| compound | space group | system | functional | remark | result |
|---|---|---|---|---|---|
| K2TaNbO6 | Fm-3m | at 2.5 GPa | PET-OMAD-S (machine-learned potential) | - | average volume per atom 13 A^3/atom |
| trigonal MgZnO$_{2}$ | P3m1 | +2.4% equibiaxial strain in (0001) | PBE+D3(BJ) | - | average volume per atom 12 A^3/atom |
| chalcopyrite copper indium diselenide | - | under biaxial strain of +1.5% in the (001) plane, other dimensions fixed | PBEsol | - | min. optical phonon freq. at Γ (imag. as negative) 59.29 cm^-1 |
| orthorhombic AlBN$_{2}$ | Pmm2 | under 3 GPa pressure | GLLB-SC | doubtful | harmonic mean of the directional hole effective masses 1.058 m_0 |